compound	case	theory	remark	E_seg (best site, relative to the matching site in bulk NiSi, negative if bound) [eV]
tungsten substituted for silicon at the (110) twin boundary in MnP-structured NiSi	solute concentration per unit boundary area: 1.47 nm⁻²	RPBE	not checked against measurements	-1.32